DFT results

HfTiC2 in R3m, point defect N_{C} (site 8 of 8), x_N = 12.5% by r²SCAN -> mean density of states in a window of roughly ±0.4 eV centred on EF 0.161 states/eV per atom
Ga2Al5Sb7 in I-4m2, point defect V_{Sb}× (site 1 of 4), pure-element reservoirs, 28-atom supercell by r²SCAN -> E_form 3.2 eV